Calculated properties

With r2SCAN, we obtain for Ni2Rh4Zn (space group C2/m, no. 12) a local magnetic moment on Ni of 0.87 Bohr magnetons.